r2SCAN gives C$_2$PbZr$_3$ MAX phase a D$_{calc}$ of 8.33 g/cm³, an energy relative to the most stable decomposition products of -17 meV atom⁻¹, an energy of cohesion of 6.75 eV per atom and a density of states at the Fermi level of 0.28 per eV per atom. r2SCAN gives tetragonal N$_4$Zr$_5$ in I4/m, no. 87 a D$_{calc}$ of 7.02 g/cm³, an energy relative to the most stable decomposition products of 5 meV atom⁻¹, an energy of cohesion of 7.05 eV per atom and a density of states at the Fermi level of 0.52 per eV per atom. r2SCAN predicts that monoclinic Ag$_3$CsSe$_2$ in C2/m, no. 12 has a D$_{calc}$ of 6.43 g/cm³, an energy relative to the most stable decomposition products of -18 meV atom⁻¹ and an energy of cohesion of 2.93 eV per atom. r2SCAN predicts that orthorhombic Cu$_3$PS$_4$ in Pmn2$_1$, no. 31 has a D$_{calc}$ of 4.24 g/cm³, an energy relative to the most stable decomposition products of -63 meV atom⁻¹ and an energy of cohesion of 3.72 eV per atom. r2SCAN gives huntite-type Al$_3$B$_4$O$_{12}$Y a D$_{calc}$ of 3.74 g/cm³, an energy relative to the most stable decomposition products of -19 meV atom⁻¹ and an energy of cohesion of 6.77 eV per atom. Measurements on it find a density of 3.72 g/cm³ (huntite type, single crystal). r2SCAN gives Zr27Ti9BN35 in Cm (no spin) a D$_{calc}$ of 6.81 g/cm³, an energy of cohesion of 7.00 eV per atom and a density of states at the Fermi level of 0.316 per eV per atom. r2SCAN gives tetragonal BrHf$_4$N$_{20}$Y$_{16}$ in P-4, no. 81 (no spin) a D$_{calc}$ of 6.83 g/cm³, an energy of cohesion of 6.36 eV per atom and a density of states at the Fermi level of 0.183 per eV per atom. r2SCAN predicts that BaOs$_4$Sb$_{12}$ skutterudite has a D$_{calc}$ of 9.43 g/cm³, an energy relative to the most stable decomposition products of -26 meV atom⁻¹, an energy of cohesion of 4.06 eV per atom and a density of states at the Fermi level of 0.75 per eV per atom. r2SCAN gives zinc-blende GaP a D$_{calc}$ of 4.13 g/cm³ and an energy relative to the most stable decomposition products of -465 meV atom⁻¹. In the lab, it shows a density of 4.13 g/cm³ (theoretical density). r2SCAN gives cubic Rh$_7$Sb in Fm-3m, no. 225 a D$_{calc}$ of 12.14 g/cm³, an energy relative to the most stable decomposition products of 18 meV atom⁻¹, an energy of cohesion of 5.20 eV per atom and a density of states at the Fermi level of 1.03 per eV per atom. r2SCAN predicts that cubic Cl$_6$Cs$_2$RbY in Fm-3m, no. 225 has a D$_{calc}$ of 2.91 g/cm³, an energy relative to the most stable decomposition products of 28 meV atom⁻¹ and an energy of cohesion of 3.86 eV per atom. r2SCAN predicts that orthorhombic perovskite GaNdO$_3$ has a D$_{calc}$ of 7.52 g/cm³ and an energy relative to the most stable decomposition products of -1 meV atom⁻¹. Experiment gives it a density of 7.561 g/cm³ (perovskite, from unit-cell volume). r2SCAN0 predicts that tetragonal Ba$_{11}$MgO$_{16}$Sr$_4$ in I4/mmm, no. 139 has a D$_{calc}$ of 5.73 g/cm³ and an energy relative to the most stable decomposition products of 103 meV atom⁻¹. r2SCAN gives cubic AuBiCa a D$_{calc}$ of 9.00 g/cm³, an energy relative to the most stable decomposition products of -101 meV atom⁻¹, an energy of cohesion of 3.40 eV per atom and a density of states at the Fermi level of 0.09 per eV per atom. r2SCAN+rVV10 gives monoclinic HgTe$_3$Zn$_2$ in Cc, no. 9 a D$_{calc}$ of 6.57 g/cm³, an energy relative to the most stable decomposition products of 4 meV atom⁻¹ and an energy of cohesion of 2.34 eV per atom. r2SCAN predicts that HfNi4As2 in P42/mnm has a D$_{calc}$ of 10.26 g/cm³, an energy relative to the most stable decomposition products of 12 meV atom⁻¹, an energy of cohesion of 4.89 eV per atom and a density of states at the Fermi level of 0.84 per eV per atom.